{"compound": "TaNb4C4", "space_group": "I4/m", "method": "Eliashberg theory (on r²SCAN's linear response, with PBEsol's spin-orbit correction)", "clean-limit coherence length (r2SCAN, with any SOC correction) [nm]": 84, "λep⟨(ħω)²⟩ in r²SCAN, including any correction for spin–orbit coupling [meV²]": 1152, "logarithmic average phonon frequency ω_log in r2SCAN, including any spin-orbit correction [meV]": 29.9}
{"compound": "Hf2N4Zr3", "space_group": "#12", "system": "spin-orbit: if heavy", "method": "Eliashberg theory (on r²SCAN's linear response, with PBEsol's spin-orbit correction)", "clean-limit coherence length (r2SCAN, with any SOC correction) [nm]": 46, "spread of the SC gap Δ(k) over the FS (r2SCAN, incl. any SOC correction) [%]": 52, "λep⟨(ħω)²⟩ in r²SCAN, including any correction for spin–orbit coupling [meV²]": 948}
{"compound": "MoTa4", "space_group": "#87", "method": "Eliashberg theory (on r²SCAN's linear response, with PBEsol's spin-orbit correction)", "clean-limit coherence length (r2SCAN, with any SOC correction) [nm]": 91, "λep⟨(ħω)²⟩ in r²SCAN, including any correction for spin–orbit coupling [meV²]": 185, "logarithmic average phonon frequency ω_log in r2SCAN, including any spin-orbit correction [meV]": 14.2}
{"compound": "AuCa2In", "space_group": "#225", "system": "spin-orbit: if heavy", "method": "Eliashberg theory (on r²SCAN's linear response, with PBEsol's spin-orbit correction)", "clean-limit coherence length (r2SCAN, with any SOC correction) [nm]": 721, "λep⟨(ħω)²⟩ [meV²]": 50.2}
{"compound": "CCd2Th3", "space_group": "#65", "method": "Eliashberg theory (on r²SCAN's linear response, with PBEsol's spin-orbit correction)", "clean-limit coherence length (r2SCAN, with any SOC correction) [nm]": 342, "λep⟨(ħω)²⟩ in r²SCAN, including any correction for spin–orbit coupling [meV²]": 150, "logarithmic average phonon frequency ω_log in r2SCAN, including any spin-orbit correction [meV]": 9.0}
{"compound": "Na2Pb3Tl4", "space_group": "#12", "method": "Eliashberg theory (on r²SCAN's linear response, with PBEsol's spin-orbit correction)", "remark": "relaxed again into space group C2/m", "clean-limit coherence length (r2SCAN, with any SOC correction) [nm]": 107, "λep⟨(ħω)²⟩ [meV²]": 29.8, "logarithmic average phonon frequency ω_log in r2SCAN, including any spin-orbit correction [meV]": 4.2}
{"compound": "LaIr2Ge2", "space_group": "P4/nmm", "method": "Eliashberg theory (on r²SCAN's linear response, with PBEsol's spin-orbit correction)", "clean-limit coherence length (r2SCAN, with any SOC correction) [nm]": 310, "λep⟨(ħω)²⟩ in r²SCAN, including any correction for spin–orbit coupling [meV²]": 117, "logarithmic average phonon frequency ω_log in r2SCAN, including any spin-orbit correction [meV]": 11.4}
{"compound": "rock-salt tantalum carbide", "method": "Eliashberg theory (on r²SCAN's linear response, with PBEsol's spin-orbit correction)", "clean-limit coherence length (r2SCAN, with any SOC correction) [nm]": 54, "λep⟨(ħω)²⟩ in r²SCAN, including any correction for spin–orbit coupling [meV²]": 1249, "logarithmic average phonon frequency ω_log [meV]": 19.5}
{"compound": "Ba3OTe", "space_group": "#221", "method": "Eliashberg theory (on r²SCAN's linear response, with PBEsol's spin-orbit correction)", "clean-limit coherence length (r2SCAN, with any SOC correction) [nm]": 208, "λep⟨(ħω)²⟩ in r²SCAN, including any correction for spin–orbit coupling [meV²]": 89, "logarithmic average phonon frequency ω_log in r2SCAN, including any spin-orbit correction [meV]": 7.8}
{"compound": "Ge3Te4", "space_group": "#166", "method": "Eliashberg theory (on r²SCAN's linear response, with PBEsol's spin-orbit correction)", "clean-limit coherence length (r2SCAN, with any SOC correction) [nm]": 59, "λep⟨(ħω)²⟩ in r²SCAN, including any correction for spin–orbit coupling [meV²]": 99, "logarithmic average phonon frequency ω_log [meV]": 7.6}
{"compound": "Hf3MgN4", "space_group": "#139", "system": "spin-orbit: if heavy", "method": "Eliashberg theory (on r²SCAN's linear response, with PBEsol's spin-orbit correction)", "clean-limit coherence length (r2SCAN, with any SOC correction) [nm]": 208, "spread of the SC gap Δ(k) over the FS (r2SCAN, incl. any SOC correction) [%]": 28, "λep⟨(ħω)²⟩ in r²SCAN, including any correction for spin–orbit coupling [meV²]": 953}
{"compound": "Sc2SbS", "space_group": "R-3m", "system": "spin-orbit: if heavy", "method": "Eliashberg theory (on r²SCAN's linear response, with PBEsol's spin-orbit correction)", "clean-limit coherence length (r2SCAN, with any SOC correction) [nm]": 618, "λep⟨(ħω)²⟩ in r²SCAN, including any correction for spin–orbit coupling [meV²]": 216}
{"compound": "HfNTa2", "space_group": "#129", "method": "Eliashberg theory (on r²SCAN's linear response, with PBEsol's spin-orbit correction)", "clean-limit coherence length (r2SCAN, with any SOC correction) [nm]": 167, "λep⟨(ħω)²⟩ in r²SCAN, including any correction for spin–orbit coupling [meV²]": 271, "logarithmic average phonon frequency ω_log in r2SCAN, including any spin-orbit correction [meV]": 14.2}
{"compound": "Mo5Ta7", "space_group": "#123", "system": "spin-orbit: if heavy", "method": "Eliashberg theory (on r²SCAN's linear response, with PBEsol's spin-orbit correction)", "clean-limit coherence length (r2SCAN, with any SOC correction) [nm]": 609, "λep⟨(ħω)²⟩ in r²SCAN, including any correction for spin–orbit coupling [meV²]": 173}
{"compound": "rock-salt thorium mononitride", "method": "Eliashberg theory (on r²SCAN's linear response, with PBEsol's spin-orbit correction)", "clean-limit coherence length (r2SCAN, with any SOC correction) [nm]": 67, "λep⟨(ħω)²⟩ in r²SCAN, including any correction for spin–orbit coupling [meV²]": 567, "logarithmic average phonon frequency ω_log in r2SCAN, including any spin-orbit correction [meV]": 20.6}
{"compound": "ordered Hf0.5Ti0.5N", "space_group": "#123", "method": "Eliashberg theory (on r²SCAN's linear response, with PBEsol's spin-orbit correction)", "clean-limit coherence length (r2SCAN, with any SOC correction) [nm]": 30, "λep⟨(ħω)²⟩ in r²SCAN, including any correction for spin–orbit coupling [meV²]": 1096, "logarithmic average phonon frequency ω_log in r2SCAN, including any spin-orbit correction [meV]": 22.8}
{"compound": "A15 Nb3Te", "method": "Eliashberg theory (on r²SCAN's linear response, with PBEsol's spin-orbit correction)", "clean-limit coherence length (r2SCAN, with any SOC correction) [nm]": 117, "λep⟨(ħω)²⟩ in r²SCAN, including any correction for spin–orbit coupling [meV²]": 262, "logarithmic average phonon frequency ω_log in r2SCAN, including any spin-orbit correction [meV]": 18.8}
{"compound": "S2SnTi", "space_group": "#166", "method": "Eliashberg theory (on r²SCAN's linear response, with PBEsol's spin-orbit correction)", "clean-limit coherence length (r2SCAN, with any SOC correction) [nm]": 110, "λep⟨(ħω)²⟩ in r²SCAN, including any correction for spin–orbit coupling [meV²]": 289, "logarithmic average phonon frequency ω_log [meV]": 11.6}
{"compound": "Ge2Te3", "space_group": "#164", "method": "Eliashberg theory (on r²SCAN's linear response, with PBEsol's spin-orbit correction)", "clean-limit coherence length (r2SCAN, with any SOC correction) [nm]": 163, "λep⟨(ħω)²⟩ in r²SCAN, including any correction for spin–orbit coupling [meV²]": 76, "logarithmic average phonon frequency ω_log in r2SCAN, including any spin-orbit correction [meV]": 7.7}
{"compound": "Sc2WC2", "space_group": "C2/m", "system": "spin-orbit: if heavy", "method": "Eliashberg theory (on r²SCAN's linear response, with PBEsol's spin-orbit correction)", "clean-limit coherence length (r2SCAN, with any SOC correction) [nm]": 328, "λep⟨(ħω)²⟩ in r²SCAN, including any correction for spin–orbit coupling [meV²]": 822}
{"compound": "Hf2N3Sc", "space_group": "#164", "method": "Eliashberg theory (on r²SCAN's linear response, with PBEsol's spin-orbit correction)", "clean-limit coherence length (r2SCAN, with any SOC correction) [nm]": 185, "λep⟨(ħω)²⟩ in r²SCAN, including any correction for spin–orbit coupling [meV²]": 1018, "logarithmic average phonon frequency ω_log in r2SCAN, including any spin-orbit correction [meV]": 29.6}
{"compound": "Be2Ta3", "space_group": "#127", "method": "Eliashberg theory (on r²SCAN's linear response, with PBEsol's spin-orbit correction)", "clean-limit coherence length (r2SCAN, with any SOC correction) [nm]": 136, "λep⟨(ħω)²⟩ in r²SCAN, including any correction for spin–orbit coupling [meV²]": 387, "logarithmic average phonon frequency ω_log in r2SCAN, including any spin-orbit correction [meV]": 15.7}
{"compound": "In4SbTe3", "space_group": "#221", "system": "spin-orbit: if heavy", "method": "Eliashberg theory (on r²SCAN's linear response, with PBEsol's spin-orbit correction)", "clean-limit coherence length (r2SCAN, with any SOC correction) [nm]": 1142, "λep⟨(ħω)²⟩ in r²SCAN, including any correction for spin–orbit coupling [meV²]": 57}
{"compound": "Al4C5Ta2", "space_group": "#166", "method": "Eliashberg theory (on r²SCAN's linear response, with PBEsol's spin-orbit correction)", "clean-limit coherence length (r2SCAN, with any SOC correction) [nm]": 43, "λep⟨(ħω)²⟩ in r²SCAN, including any correction for spin–orbit coupling [meV²]": 916, "logarithmic average phonon frequency ω_log in r2SCAN, including any spin-orbit correction [meV]": 14.4}
{"compound": "C4NTi4W", "space_group": "#166", "method": "Eliashberg theory (on r²SCAN's linear response, with PBEsol's spin-orbit correction)", "clean-limit coherence length (r2SCAN, with any SOC correction) [nm]": 35, "λep⟨(ħω)²⟩ in r²SCAN, including any correction for spin–orbit coupling [meV²]": 1375, "logarithmic average phonon frequency ω_log in r2SCAN, including any spin-orbit correction [meV]": 24.5}
{"compound": "Ti3W", "space_group": "#11", "method": "Eliashberg theory (on r²SCAN's linear response, with PBEsol's spin-orbit correction)", "clean-limit coherence length (r2SCAN, with any SOC correction) [nm]": 10, "λep⟨(ħω)²⟩ in r²SCAN, including any correction for spin–orbit coupling [meV²]": 401, "logarithmic average phonon frequency ω_log [meV]": 15.9}
{"compound": "NbPtGe", "space_group": "Pnma", "method": "Eliashberg theory (on r²SCAN's linear response, with PBEsol's spin-orbit correction)", "clean-limit coherence length (r2SCAN, with any SOC correction) [nm]": 26, "λep⟨(ħω)²⟩ in r²SCAN, including any correction for spin–orbit coupling [meV²]": 145, "logarithmic average phonon frequency ω_log [meV]": 8.3}
{"compound": "ThOs2Al2B", "space_group": "P4/mmm", "system": "spin-orbit: if heavy", "method": "Eliashberg theory (on r²SCAN's linear response, with PBEsol's spin-orbit correction)", "clean-limit coherence length (r2SCAN, with any SOC correction) [nm]": 262, "spread of the SC gap Δ(k) over the FS (r2SCAN, incl. any SOC correction) [%]": 66, "λep⟨(ħω)²⟩ in r²SCAN, including any correction for spin–orbit coupling [meV²]": 258}
{"compound": "CNTh2", "space_group": "#123", "method": "Eliashberg theory (on r²SCAN's linear response, with PBEsol's spin-orbit correction)", "clean-limit coherence length (r2SCAN, with any SOC correction) [nm]": 56, "λep⟨(ħω)²⟩ in r²SCAN, including any correction for spin–orbit coupling [meV²]": 754, "logarithmic average phonon frequency ω_log in r2SCAN, including any spin-orbit correction [meV]": 27.0}
{"compound": "CuPtTe4", "space_group": "P2/m", "method": "Eliashberg theory (on r²SCAN's linear response, with PBEsol's spin-orbit correction)", "clean-limit coherence length (r2SCAN, with any SOC correction) [nm]": 142, "λep⟨(ħω)²⟩ [meV²]": 75.4, "logarithmic average phonon frequency ω_log in r2SCAN, including any spin-orbit correction [meV]": 7.7}
{"compound": "C4Ta3Zr", "space_group": "#65", "system": "spin-orbit: if heavy", "method": "Eliashberg theory (on r²SCAN's linear response, with PBEsol's spin-orbit correction)", "clean-limit coherence length (r2SCAN, with any SOC correction) [nm]": 79, "spread of the SC gap Δ(k) over the FS (r2SCAN, incl. any SOC correction) [%]": 35, "λep⟨(ħω)²⟩ in r²SCAN, including any correction for spin–orbit coupling [meV²]": 1231}
{"compound": "BaBi2Pd4", "space_group": "#140", "method": "Eliashberg theory (on r²SCAN's linear response, with PBEsol's spin-orbit correction)", "clean-limit coherence length (r2SCAN, with any SOC correction) [nm]": 114, "λep⟨(ħω)²⟩ in r²SCAN, including any correction for spin–orbit coupling [meV²]": 52, "logarithmic average phonon frequency ω_log in r2SCAN, including any spin-orbit correction [meV]": 5.1}